First-principles data

Crystal & Symmetry & Method & Total magnetic moment per atom [μ_B/atom] & experiment \\
\hline
SnS$_2$ & Fd$\bar{3}$m & DFT (r2SCAN) & 0.0 & - \\
CsTlSe$_2$ & C2/c & DFT (PBE) & 0.0 & - \\
Co$_3$ZnH & Pm$\bar{3}$m & DFT (PBEsol) & 0.8 & - \\
ZnNiMnO$_4$ & Imma & r2SCAN+U & 0.1 & ZnNiMnO4 (spinel, Fd-3m): saturation moment per atom 0.124 μB \\
ordered Mg$_{1.5}$Cd$_{1.5}$B$_2$O$_6$ & R3 & r2SCANh & 0.0 & - \\
CsScHfO4 & P21/m & DFT (r2SCAN) & 0.0 & - \\
YbTiGe & P4/nmm & DFT (r2SCAN) & 0.4 & - \\
LuTaO$_4$ & I4$_1$/a & r2SCAN+rVV10 & 0.0 & - \\